Calculated properties

| Formula | Case | Functional | Result |
|---|---|---|---|
| stishovite (silicon(IV) oxide) | -1.2% uniaxial deformation along [110] | PBEsol | hole eff. mass (directional harmonic avg.) 1.198 m_e; elastic strain energy 2.259 meV/atom; uniaxial tensile stress (negative in compression) -7.216 GPa |
| NaCl-type calcium monosulfide | under biaxial strain of +1.5% in the (001) plane, other dimensions fixed | GLLB-SC | hole eff. mass (directional harmonic avg.) 0.609 m_e |